B3LYP-D4/C-PCM with 12 explicit outer waters predicts that the water-solvated [SnCl(OH)3(H2O)2] complex (six-coordinate octahedral, total spin 0) has an av. Sn–Cl bond distance of 2.453 Å, a Sn–O(H) bond length (avg.) of 2.052 Å, an average Sn–O_w bond distance of 2.178 Å, a number of hydrogen bonds accepted from the solute by outer-shell water molecules of 5 and a number of solute–outer water hydrogen bonds with the solute as acceptor of 6.